Simulation summary

- Hf2Fe9Ge4Si2 [R-3m]: r2SCAN shear elastic modulus 75 GPa, E 193 GPa
- Fe3Si4O12 [P-1]: r2SCAN+U+rVV10 shear elastic modulus 35.7 GPa, E 92.2 GPa
- PaMn2GaGe [I4mm, #107]: r2SCAN shear elastic modulus 44 GPa, E 114 GPa
- Ba2Ag2PbBi2Te4 [P-3m1, #164]: r2SCAN+rVV10 shear elastic modulus 14 GPa, E 38 GPa
- Be2V(PO4)2 [P-3c1, #165]: r2SCAN+U shear elastic modulus 77 GPa, E 195 GPa
- Ca2C2Te [C2/m, #12]: r2SCAN shear elastic modulus 20 GPa, E 52 GPa
- HfOsB2 [Pnma, #62]: r2SCAN shear elastic modulus 136 GPa, E 349 GPa
- HoRuB2 [Pnma]: r2SCAN shear elastic modulus 118 GPa, E 296 GPa
- Li3Mn4CuP4 [Pccm, #49]: r2SCAN shear elastic modulus 45 GPa, E 108 GPa
- SrV4O9 [P4/n]: r2SCAN+U shear elastic modulus 40 GPa, E 96 GPa
- MnCoAl2 [P4/mmm, #123]: r2SCAN shear elastic modulus 100 GPa, E 235 GPa
- B2AsP [I-42d, #122]: r2SCAN shear elastic modulus 155 GPa, E 349 GPa
- Sc2HfNbSi2 [P-4m2, #115]: r2SCAN shear elastic modulus 50 GPa, E 130 GPa
- Nb3O7 [I4/mmm]: r2SCAN shear elastic modulus 62 GPa, E 169 GPa
- Cr2MoO6 [Pbcn, #60]: r2SCAN+U shear elastic modulus 62 GPa, E 168 GPa
- CdFe2OTe3 [Pmc2_1, #26]: r2SCAN shear elastic modulus 8 GPa, E 23 GPa
- diniobium trioxide [R-3, #148]: r2SCAN shear elastic modulus 71 GPa, E 184 GPa
- B20 CrGe [P213]: PBEsol shear elastic modulus 101 GPa, E 253 GPa
- Fe3Co4Zn [P4/mbm, #127]: r2SCAN shear elastic modulus 103 GPa, E 262 GPa
- scandium orthoniobate [I4_1md, #109]: r2SCAN shear elastic modulus 93 GPa, E 243 GPa
- Ni2Be3B [P6_3/mmc, #194]: r2SCAN shear elastic modulus 143 GPa, E 348 GPa
- selenious anhydride [Pbcm, #57], treated as non-magnetic: r2SCAN+rVV10 shear elastic modulus 21.1 GPa, E 51.7 GPa
- CuAl2O4 [P42/mcm]: r2SCAN+U+rVV10 shear elastic modulus 38 GPa, E 104 GPa
- CaCeBiAuO6 [P2/m, #10]: PBEsol shear elastic modulus 33 GPa, E 90 GPa
- AgNi3Fe2O4(BO3)2 [P21/c]: r2SCAN+U shear elastic modulus 71 GPa, E 188 GPa
- LiMn2N3 [R-3m, #166]: r2SCAN shear elastic modulus 61 GPa, E 155 GPa
- SrC2 [P2]: r2SCAN shear elastic modulus 23 GPa, E 63 GPa
- ScMnSi [P-62m, #189]: r2SCAN shear elastic modulus 74 GPa, E 178 GPa
- LiFe3PdAl5 [R3m, #160]: PBEsol shear elastic modulus 79 GPa, E 201 GPa
- CdBeSe2 [Pna2_1, #33]: r2SCAN+rVV10 shear elastic modulus 29 GPa, E 75 GPa
- BaIn2Ge2As2 [R-3m]: r2SCAN shear elastic modulus 35 GPa, E 86 GPa
- CuCoVO4 [Imma, #74]: r2SCAN+U+rVV10 shear elastic modulus 42 GPa, E 116 GPa